First-principles data

Calculations on In₂Ir [Fm-3m] with r²SCAN yield a Poisson's ratio (Hill average) of 0.363, a longitudinal speed of sound in a polycrystal of 3.918 km/s, a transverse speed of sound in a polycrystal of 1.815 km/s and an elastic Debye temperature of 219.3 K.